We ran r²SCAN on TaMoCo4 in F-43m and found that its ħω_p is 3.39 eV, its rms band velocity at the Fermi level is 2.85 ×10⁵ m/s, its electrical resistivity times electron MFP is 12.8 ×10⁻¹⁶ Ω m² and its current spin polarization is 22 %.

When BaLa4Al5 in P4/mmm is calculated with r²SCAN, the ħω_p is 3.03 eV, the rms band velocity at the Fermi level is 4.99 ×10⁵ m/s, the electrical resistivity times electron MFP is 32.3 ×10⁻¹⁶ Ω m², the lowest plasma frequency ωp is 2.34 eV, the largest intraband plasma frequency is 3.32 eV and the product of resistivity and electron mean free path along the most favourable axis is 24.4 ×10⁻¹⁶ Ω m².

When tetragonal MnRu2Ge in P4/mmm, No. 123 is calculated with r²SCAN, the ħω_p is 3.67 eV, the rms band velocity at the Fermi level is 4.25 ×10⁵ m/s, the electrical resistivity times electron MFP is 16.3 ×10⁻¹⁶ Ω m², the lowest plasma frequency ωp is 3.46 eV, the largest intraband plasma frequency is 4.06 eV and the product of resistivity and electron mean free path along the most favourable axis is 13.0 ×10⁻¹⁶ Ω m².

When orthorhombic In2Mg5Sr in Immm, No. 71 is calculated with r²SCAN, the ħω_p is 4.42 eV, the rms band velocity at the Fermi level is 7.48 ×10⁵ m/s, the electrical resistivity times electron MFP is 19.8 ×10⁻¹⁶ Ω m², the lowest plasma frequency ωp is 4.29 eV, the largest intraband plasma frequency is 4.50 eV and the product of resistivity and electron mean free path along the most favourable axis is 19.3 ×10⁻¹⁶ Ω m².

When cubic CrLi6H8 in Fm-3m, No. 225 is calculated with r²SCAN, the ħω_p is 1.55 eV, the rms band velocity at the Fermi level is 2.88 ×10⁵ m/s, the electrical resistivity times electron MFP is 62.8 ×10⁻¹⁶ Ω m² and the current spin polarization is 100 %.

When CoNiZn6 in I4/mmm is calculated with r²SCAN, the ħω_p is 5.65 eV, the rms band velocity at the Fermi level is 7.58 ×10⁵ m/s, the electrical resistivity times electron MFP is 12.4 ×10⁻¹⁶ Ω m², the lowest plasma frequency ωp is 5.43 eV, the largest intraband plasma frequency is 5.76 eV and the product of resistivity and electron mean free path along the most favourable axis is 12.0 ×10⁻¹⁶ Ω m².

We ran r²SCAN on trigonal ZrHf3As4 in P3m1, No. 156 and found that its ħω_p is 3.00 eV, its rms band velocity at the Fermi level is 4.66 ×10⁵ m/s, its electrical resistivity times electron MFP is 27.8 ×10⁻¹⁶ Ω m², its lowest plasma frequency ωp is 2.28 eV, its largest intraband plasma frequency is 3.31 eV and its product of resistivity and electron mean free path along the most favourable axis is 23.7 ×10⁻¹⁶ Ω m².

When rhombohedral Rh3Ba2Ge in R-3m, No. 166 is calculated with r²SCAN, the ħω_p is 3.82 eV, the rms band velocity at the Fermi level is 5.00 ×10⁵ m/s, the electrical resistivity times electron MFP is 18.7 ×10⁻¹⁶ Ω m², the lowest plasma frequency ωp is 3.69 eV, the largest intraband plasma frequency is 4.07 eV and the product of resistivity and electron mean free path along the most favourable axis is 17.9 ×10⁻¹⁶ Ω m².

We ran r²SCAN on tetragonal RhNiCo2 in I-4m2, No. 119 and found that its ħω_p is 5.99 eV, its rms band velocity at the Fermi level is 4.80 ×10⁵ m/s, its electrical resistivity times electron MFP is 7.93 ×10⁻¹⁶ Ω m², its lowest plasma frequency ωp is 5.93 eV, its largest intraband plasma frequency is 6.12 eV and its product of resistivity and electron mean free path along the most favourable axis is 7.66 ×10⁻¹⁶ Ω m².

We ran r²SCAN on orthorhombic AuAg14Pd in Amm2, No. 38 and found that its ħω_p is 7.07 eV, its rms band velocity at the Fermi level is 11.1 ×10⁵ m/s, its electrical resistivity times electron MFP is 11.6 ×10⁻¹⁶ Ω m², its lowest plasma frequency ωp is 6.57 eV, its largest intraband plasma frequency is 7.75 eV and its product of resistivity and electron mean free path along the most favourable axis is 10.3 ×10⁻¹⁶ Ω m².

When orthorhombic SnRh2La2 in Immm, No. 71 is calculated with r²SCAN, the ħω_p is 3.82 eV, the rms band velocity at the Fermi level is 3.98 ×10⁵ m/s, the electrical resistivity times electron MFP is 14.6 ×10⁻¹⁶ Ω m², the lowest plasma frequency ωp is 2.95 eV, the largest intraband plasma frequency is 4.80 eV and the product of resistivity and electron mean free path along the most favourable axis is 10.1 ×10⁻¹⁶ Ω m².

We ran r²SCAN on Ag4Zn8In in Pmm2 and found that its ħω_p is 6.69 eV, its rms band velocity at the Fermi level is 10.8 ×10⁵ m/s, its electrical resistivity times electron MFP is 12.5 ×10⁻¹⁶ Ω m², its lowest plasma frequency ωp is 5.52 eV, its largest intraband plasma frequency is 7.44 eV and its product of resistivity and electron mean free path along the most favourable axis is 10.4 ×10⁻¹⁶ Ω m².

When trigonal Zn2LaSb2 in P-3m1, No. 164 is calculated with r2SCAN+rVV10, the ħω_p is 3.79 eV, the rms band velocity at the Fermi level is 6.60 ×10⁵ m/s, the electrical resistivity times electron MFP is 23.6 ×10⁻¹⁶ Ω m², the lowest plasma frequency ωp is 1.28 eV, the largest intraband plasma frequency is 4.55 eV and the product of resistivity and electron mean free path along the most favourable axis is 16.6 ×10⁻¹⁶ Ω m².

We ran r²SCAN on orthorhombic AlIr2LaCa in Imm2, No. 44 and found that its ħω_p is 3.65 eV, its rms band velocity at the Fermi level is 4.45 ×10⁵ m/s, its electrical resistivity times electron MFP is 17.9 ×10⁻¹⁶ Ω m², its lowest plasma frequency ωp is 2.49 eV, its largest intraband plasma frequency is 5.06 eV and its product of resistivity and electron mean free path along the most favourable axis is 10.1 ×10⁻¹⁶ Ω m².

When trigonal SnV8Ta3 in P3m1, No. 156 is calculated with r²SCAN, the ħω_p is 2.49 eV, the rms band velocity at the Fermi level is 2.10 ×10⁵ m/s, the electrical resistivity times electron MFP is 17.8 ×10⁻¹⁶ Ω m², the lowest plasma frequency ωp is 1.48 eV, the largest intraband plasma frequency is 2.86 eV and the product of resistivity and electron mean free path along the most favourable axis is 13.8 ×10⁻¹⁶ Ω m².

When Sr2RhPt3Sb4 in P-4m2 is calculated with r²SCAN, the ħω_p is 3.97 eV, the rms band velocity at the Fermi level is 5.00 ×10⁵ m/s, the electrical resistivity times electron MFP is 17.1 ×10⁻¹⁶ Ω m², the lowest plasma frequency ωp is 2.56 eV, the largest intraband plasma frequency is 4.52 eV and the product of resistivity and electron mean free path along the most favourable axis is 12.8 ×10⁻¹⁶ Ω m².

We ran r²SCAN on tetragonal Mn3CrTa4 in P4/mmm, No. 123 and found that its ħω_p is 4.31 eV, its rms band velocity at the Fermi level is 5.59 ×10⁵ m/s, its electrical resistivity times electron MFP is 15.7 ×10⁻¹⁶ Ω m², its lowest plasma frequency ωp is 3.78 eV, its largest intraband plasma frequency is 4.55 eV and its product of resistivity and electron mean free path along the most favourable axis is 14.1 ×10⁻¹⁶ Ω m².

When cubic La4Ge3 in I-43d, No. 220 is calculated with r²SCAN, the ħω_p is 0.46 eV, the rms band velocity at the Fermi level is 3.56 ×10⁵ m/s and the electrical resistivity times electron MFP is 909 ×10⁻¹⁶ Ω m².

We ran r²SCAN on monoclinic Al5Ni2Hf4 in P2/m, No. 10 and found that its ħω_p is 3.40 eV, its rms band velocity at the Fermi level is 4.42 ×10⁵ m/s, its electrical resistivity times electron MFP is 19.8 ×10⁻¹⁶ Ω m², its lowest plasma frequency ωp is 2.71 eV, its largest intraband plasma frequency is 4.21 eV and its product of resistivity and electron mean free path along the most favourable axis is 13.7 ×10⁻¹⁶ Ω m².

We ran r²SCAN on ScPtCu in Cmcm and found that its ħω_p is 4.73 eV, its rms band velocity at the Fermi level is 5.56 ×10⁵ m/s, its electrical resistivity times electron MFP is 13.4 ×10⁻¹⁶ Ω m², its lowest plasma frequency ωp is 3.28 eV, its largest intraband plasma frequency is 6.05 eV and its product of resistivity and electron mean free path along the most favourable axis is 8.30 ×10⁻¹⁶ Ω m².

We ran r²SCAN on monoclinic Zn3AuBa3 in C2/m, No. 12 and found that its ħω_p is 2.29 eV, its rms band velocity at the Fermi level is 2.90 ×10⁵ m/s, its electrical resistivity times electron MFP is 29.3 ×10⁻¹⁶ Ω m², its lowest plasma frequency ωp is 1.68 eV, its largest intraband plasma frequency is 2.63 eV and its product of resistivity and electron mean free path along the most favourable axis is 22.5 ×10⁻¹⁶ Ω m².

When monoclinic In3Zr4Sc2N3 in C2/c, No. 15 is calculated with r²SCAN, the ħω_p is 3.09 eV, the rms band velocity at the Fermi level is 5.10 ×10⁵ m/s, the electrical resistivity times electron MFP is 27.4 ×10⁻¹⁶ Ω m², the lowest plasma frequency ωp is 1.88 eV, the largest intraband plasma frequency is 3.57 eV and the product of resistivity and electron mean free path along the most favourable axis is 20.8 ×10⁻¹⁶ Ω m².

When TiNbPd14 in P4/mmm is calculated with r²SCAN, the ħω_p is 4.02 eV, the rms band velocity at the Fermi level is 3.09 ×10⁵ m/s, the electrical resistivity times electron MFP is 12.0 ×10⁻¹⁶ Ω m², the lowest plasma frequency ωp is 3.31 eV, the largest intraband plasma frequency is 4.33 eV and the product of resistivity and electron mean free path along the most favourable axis is 11.0 ×10⁻¹⁶ Ω m².

When L12 Co3V is calculated with r²SCAN, the ħω_p is 4.15 eV, the rms band velocity at the Fermi level is 3.32 ×10⁵ m/s, the electrical resistivity times electron MFP is 10.9 ×10⁻¹⁶ Ω m² and the current spin polarization is -53 %.

When cubic RhNbSb in F-43m, No. 216 is calculated with r²SCAN, the ħω_p is 2.67 eV, the rms band velocity at the Fermi level is 2.99 ×10⁵ m/s, the electrical resistivity times electron MFP is 22.0 ×10⁻¹⁶ Ω m² and the current spin polarization is 98 %.

When cubic AgCu4Dy in F-43m, No. 216 is calculated with r²SCAN, the ħω_p is 3.49 eV, the rms band velocity at the Fermi level is 3.54 ×10⁵ m/s and the electrical resistivity times electron MFP is 17.1 ×10⁻¹⁶ Ω m².

We ran r²SCAN on monoclinic Ni6CoTa2 in C2/m, No. 12 and found that its ħω_p is 2.53 eV, its rms band velocity at the Fermi level is 1.99 ×10⁵ m/s, its electrical resistivity times electron MFP is 17.4 ×10⁻¹⁶ Ω m², its lowest plasma frequency ωp is 1.82 eV, its largest intraband plasma frequency is 2.98 eV and its product of resistivity and electron mean free path along the most favourable axis is 13.9 ×10⁻¹⁶ Ω m².

We ran r²SCAN on orthorhombic ZnCu14As in Amm2, No. 38 and found that its ħω_p is 5.23 eV, its rms band velocity at the Fermi level is 6.63 ×10⁵ m/s, its electrical resistivity times electron MFP is 12.9 ×10⁻¹⁶ Ω m², its lowest plasma frequency ωp is 4.83 eV, its largest intraband plasma frequency is 5.85 eV and its product of resistivity and electron mean free path along the most favourable axis is 10.9 ×10⁻¹⁶ Ω m².

We ran r²SCAN on orthorhombic Zn5Pt4Ca2 in Fmmm, No. 69 and found that its ħω_p is 3.90 eV, its rms band velocity at the Fermi level is 7.06 ×10⁵ m/s, its electrical resistivity times electron MFP is 24.4 ×10⁻¹⁶ Ω m², its lowest plasma frequency ωp is 2.15 eV, its largest intraband plasma frequency is 5.56 eV and its product of resistivity and electron mean free path along the most favourable axis is 13.2 ×10⁻¹⁶ Ω m².

We ran r²SCAN on orthorhombic SnY4GeN in Cmcm, No. 63 and found that its ħω_p is 2.23 eV, its rms band velocity at the Fermi level is 2.53 ×10⁵ m/s, its electrical resistivity times electron MFP is 27.8 ×10⁻¹⁶ Ω m², its lowest plasma frequency ωp is 1.97 eV, its largest intraband plasma frequency is 2.40 eV and its product of resistivity and electron mean free path along the most favourable axis is 24.9 ×10⁻¹⁶ Ω m².

When orthorhombic MoScB2 in Pmc21, No. 26 is calculated with r²SCAN, the ħω_p is 4.43 eV, the rms band velocity at the Fermi level is 4.96 ×10⁵ m/s, the electrical resistivity times electron MFP is 12.8 ×10⁻¹⁶ Ω m², the lowest plasma frequency ωp is 2.28 eV, the largest intraband plasma frequency is 6.66 eV and the product of resistivity and electron mean free path along the most favourable axis is 5.69 ×10⁻¹⁶ Ω m².

When monoclinic NbSe2S in P21/m, No. 11 is calculated with r2SCAN+rVV10, the ħω_p is 4.78 eV, the rms band velocity at the Fermi level is 7.78 ×10⁵ m/s, the electrical resistivity times electron MFP is 19.6 ×10⁻¹⁶ Ω m², the lowest plasma frequency ωp is 1.65 eV, the largest intraband plasma frequency is 7.28 eV and the product of resistivity and electron mean free path along the most favourable axis is 11.3 ×10⁻¹⁶ Ω m².